Simulation summary

Q: What does PBEsol give for rhombohedral Hg3 Se1 Te3 Zn1 in R3m, #160?
A: The elastic constant C44 is 13.98 GPa, the Poisson's ratio (Hill average) is 0.346, the longitudinal speed of sound in a polycrystal is 2.979 km/s, the transverse speed of sound in a polycrystal is 1.445 km/s and the elastic Debye temperature is 153.3 K.